Computed values

Q: What does HSE06 hybrid DFT give for Al₆TaV₃O₁₆ (P-1, #2)?
A: The Young's modulus in HSE06 is 240 GPa, the shear modulus in HSE06 is 94 GPa and the bulk modulus is 181 GPa.

Q: What does HSE06 hybrid DFT give for zinc silicate phase II?
A: The Young's modulus in HSE06 is 136 GPa, the shear modulus in HSE06 is 51 GPa and the bulk modulus is 146 GPa.